First-principles data

Calculations on missing O atom with F added, near the boundary of amorphous SiO$_2$ on amorphous InGaZnO$_4$ (distance from interface 2 into the amorphous SiO$_2$: 0.1 Å) with DFT-r2SCAN (remark: one site in one model; not checked against measurements) yield a F dissociation energy to interstitial F 3.8 Å into a-SiO$_2$, E$_F$ at the CBM of a-InGaZnO$_4$ of 3.09 eV.